{"formula": "trigonal Nb2C(11-20)", "sg": "P-3m1", "case": "7.8 Å film", "xc": "DFT-PBE", "DOS within ~0.2 eV of EF [states/eV per atom]": 0.627}
{"formula": "orthorhombic AuCuSn2(010)", "sg": "Pnnm", "case": "3.6 Å film", "xc": "DFT-PBEsol", "DOS within ~0.2 eV of EF [states/eV per atom]": 0.532}
{"formula": "Fe2Si", "sg": "I4/mmm", "case": "(001) surface, 17.6 Å film", "xc": "DFT-PBEsol", "DOS within ~0.2 eV of EF [states/eV per atom]": 0.885, "spin polarisation of the electronic states near the Fermi level [%]": -9.49, "maximum local spin moment [Bohr magnetons]": 2.186}
{"formula": "rhombohedral AlNbN2", "sg": "R-3m", "xc": "DFT-PBEsol", "DOS within ~0.2 eV of EF [states/eV per atom]": 0.231}